Simulation summary

Q: What does DFT (PBEsol) give for cubic Sc-Mg-Ir compound ScMgIr2 (Fm-3m, cubic)?
A: The square-wire resistivity ρ (w = 8 nm, T = 300 K, SOC included) is 11.5 uOhm cm.

Q: What does DFT (PBEsol) give for tetragonal Tc-Os-Al compound TcOsAl2 (P4/nmm, tetragonal)?
A: The square-wire resistivity ρ (w = 8 nm, T = 300 K, SOC included) is 37.8 uOhm cm.

Task: estimate the DFT (PBEsol) result for orthorhombic Sc-Pt-Zn compound ScPtZn (Cmcm, orthorhombic).
Answer: square-wire resistivity ρ (w = 8 nm, T = 300 K, SOC included) 22.6 uOhm cm

Task: estimate the DFT (PBEsol) result for ThBeGe (P63/mmc).
Answer: square-wire resistivity ρ (w = 8 nm, T = 300 K, SOC included) 44.0 uOhm cm

Q: What does DFT (PBEsol) give for hexagonal Ir-Sn compound IrSn (P-62m, hexagonal)?
A: The square-wire resistivity ρ (w = 8 nm, T = 300 K, SOC included) is 4.5 uOhm cm.

Q: What does DFT (PBEsol) give for tetragonal Ba-Mg-Pb-Sn compound BaMg2PbSn (P4/nmm, tetragonal)?
A: The square-wire resistivity ρ (w = 8 nm, T = 300 K, SOC included) is 53.7 uOhm cm.

Q: What does DFT (PBEsol) give for trigonal nickel platinum indium antimonide NiPtInSb (P3m1, trigonal)?
A: The square-wire resistivity ρ (w = 8 nm, T = 300 K, SOC included) is 14.7 uOhm cm.

Task: estimate the DFT (PBEsol) result for tetragonal Na-Mg-Pd-Pt compound NaMg2Pd2Pt (P4/mmm, tetragonal).
Answer: square-wire resistivity ρ (w = 8 nm, T = 300 K, SOC included) 17.1 uOhm cm